Simulation summary

ethylbenzene/Mo(110) adlayer system, 1.75 nm² cell, PhEt: ethylbenzene by rev-vdW-DF2 → work function at an adsorbate density of 0.6 nm⁻² 4.28 eV, mean Bader partial charge summed over each adsorbate, at 0.6 adsorbates per square nanometer -0.91 e, work function at an adsorbate density of 1.1 nm⁻² 3.90 eV, mean Bader partial charge summed over each adsorbate, at 1.1 adsorbates per square nanometer -0.98 e, work function at an adsorbate density of 1.7 nm⁻² 3.58 eV, mean Bader partial charge summed over each adsorbate, at 1.7 adsorbates per square nanometer -1.03 e